First-principles data

r2SCAN run on zircon-type erbium orthovanadate finished: electronic permittivity by r2SCAN = 4.01
r2SCAN run on hexagonal Zr3TaN4 (P-6m2, #187) finished: density = 9.10 g/cm³, energy above competing phases = 87 meV/atom, cohesive energy = 7.22 eV/atom, states at Fermi level = 0.40 per eV per atom
r2SCAN run on HfSiO4 (I41/amd), neutral O vacancy finished: change of the net moment by a vacancy = 0.00 μB
r2SCAN+rVV10 run on Ca5Ge3 (I4/mcm) finished: net magnetic moment = 0.00 μB/atom
an estimate of Ce³⁺'s light (r2SCAN+U ΔSCF and a learned potential's force constants) run on trigonal LaGeBO5 (lanthanum borogermanate) (P3121, #152) finished: estimated Stokes shift of Ce³⁺ = 0.55 eV, estimated width of each of Ce³⁺'s two emission bands at 300 K = 296 meV
r2SCAN run on (11-20)-oriented hexagonal Hf6FeGa2 surface (P-62m, #189) finished: surface energy = 1.85 J/m2
r2SCAN run on Cu3Ga3Te4Se2 (C2) finished: electronic permittivity by r2SCAN = 11.02
r2SCAN run on (22-1)-oriented monoclinic HfTi3N surface (C2/m, #12) finished: surface energy = 2.11 J/m2
r2SCAN run on monoclinic Au3HfTe4 (C2/m, #12) finished: bulk modulus = 22 GPa
HSE06 run on orthorhombic ordered GeTe0.25S0.75 (Pmn21, #31) finished: calculated band gap = 0.96 eV
r2SCAN run on (100)-oriented orthorhombic ordered Sc0.5Al0.5N surface (Pmc21, #26) finished: surface energy = 1.84 J/m2
r2SCAN run on (210)-oriented orthorhombic ZrMnGe surface (Pnma, #62) finished: adsorption energy of whole H2O in r2SCAN = -1.00 eV